DFT results

crystal & symmetry & theory & result \\
\hline
La$_{2}$BeSiN & P2$_{1}$/m, no. 11 & r2SCAN meta-GGA & PDOS(E$_{F}$) of lanthanum 5d orbitals per eV per atom of La 0.99; PDOS(E$_{F}$) of lanthanum 4f orbitals per eV per atom of La 0.065; PDOS(E$_{F}$) of silicon 3p orbitals per eV per atom of Si 0.16; PDOS(E$_{F}$) of nitrogen 2p orbitals per eV per atom of N 0.072 \\
Ca$_{2}$ZrPt$_{4}$Ge$_{3}$ & P$\bar{4}$m2, no. 115 & r2SCAN meta-GGA & density of states at the Fermi level with spin-orbit coupling 0.52 per eV per atom \\
BaCu2Ge2O7 & Pnma & r2SCAN meta-GGA & splitting between the top valence band and the next same-spin band 0.00 eV \\
La$_{2}$Sc$_{3}$ & R$\bar{3}$m, no. 166 & r2SCAN meta-GGA & ε$_{2}$ at 0.5 eV excluding the intraband (Drude) term 86; ε$_{2}$ at 0.75 eV excluding the intraband (Drude) term 68; ε$_{2}$ at 1 eV excluding the intraband (Drude) term 52; ε$_{2}$ at 1.25 eV excluding the intraband (Drude) term 42; ε$_{2}$ at 1.5 eV excluding the intraband (Drude) term 36; ε$_{2}$ at 2 eV excluding the intraband (Drude) term 21 \\